Task: estimate the r²SCAN result for Ta4Ni3 [P6/mmm].
Answer: density of states within about 0.4 eV of the Fermi level 0.860 states/eV per atom and highest zone-centre vibration of the computed cell 327.4 cm⁻¹

Task: estimate the r²SCAN result for Zr$_2$Ir$_2$BiSb [#115].
Answer: volume 21.7 Å³ per atom

Task: estimate the HSE result for KIrS$_2$ [#160].
Answer: formation energy -0.88 eV per atom

Q: What does r²SCAN give for Ti [P6/mmm] (-1.2% uniaxial strain along [1-100])?
A: The calculated band gap is 0.00 eV.
In experiments on unstrained Ti (P63/mmc), the band gap is 0 eV (a metal, no gap).

Task: estimate the GGA-PBEsol result for YAl2Ga2N5 [R3m] (on the lattice of ScAl2Ga2N5).
Answer: lowest optical phonon at the zone centre (negative if imaginary) -31.21 cm⁻¹, mean electronic relative permittivity 6.098, long-wavelength refractive index (mean over directions) 2.469 and birefringence (extraordinary less ordinary index) -0.162

Task: estimate the r²SCAN result for AgHg$_2$BSe$_3$S [#31].
Answer: hole mass (harmonic mean over directions) 0.209 m_e, highest zone-centre vibration of the computed cell 634.9 cm⁻¹ and energy of mixing from AgHg2BS4 and AgHg2BSe4 in the Pmn21 structure -5.305 meV/atom

Q: What does vdW-DF2 give for SrCaLa$_2$Pt$_8$ [#12]?
A: The volume is 25.1 Å³ per atom.

Q: What does GGA-PBEsol give for Ba4TlIn3Sb4 [Cm]?
A: The longitudinal speed of sound in a polycrystal is 3.097 km/s, the transverse speed of sound in a polycrystal is 1.761 km/s and the elastic Debye temperature is 175.7 K.

Task: estimate the MACE-MPA-0 (machine-learned potential) result for Ga$_4$In$_2$PSb$_5$ [#156] (+1.2% biaxial strain in the (11-20) plane).
Answer: lowest optical phonon at the zone centre (negative if imaginary) 25.20 cm⁻¹

Task: estimate the SCAN result for GaAlN$_2$ [#160] (-1% biaxial strain in the (0001) plane).
Answer: calculated band gap 3.23 eV

Task: estimate the SevenNet-l3i5+D3(BJ) (machine-learned potential) result for LaGaCO [#166].
Answer: shear modulus (Hill average) 60.49 GPa, Young's modulus (Hill average) 157.7 GPa, elastic constant C11 204.1 GPa, elastic constant C12 81.26 GPa, elastic constant C13 107.0 GPa and elastic constant C33 209.6 GPa

Task: estimate the HSE result for RbInO$_2$ [#166] (on the lattice of KInO2).
Answer: calculated smallest direct gap 4.250 eV

Q: What does GGA-PBEsol give for VRuFe$_4$ [#216] (remark: doubtful)?
A: The density of states within about 0.2 eV of the Fermi level is 1.420 states/eV per atom, the spin polarisation near the Fermi level is 14.40 %, the shear modulus (Hill average) is 129.4 GPa, the Young's modulus (Hill average) is 328.5 GPa, the elastic constant C11 is 383.6 GPa and the elastic constant C12 is 163.5 GPa.

Q: What does TASK give for CaZn$_5$Te$_6$ [#156]?
A: The hole mass (harmonic mean over directions) is 0.456 m_e.

Q: What does PET-OMat-S (machine-learned potential) give for Ti$_2$InB$_6$ [#166]?
A: The elastic constant C44 is 128.5 GPa, the Poisson's ratio (Hill average) is 0.199, the longitudinal speed of sound in a polycrystal is 8.662 km/s, the transverse speed of sound in a polycrystal is 5.309 km/s and the elastic Debye temperature is 825.9 K.

Q: What does GGA-PBEsol give for CsK$_2$LiCl$_4$ [#65]?
A: The elastic Debye temperature is 195.9 K.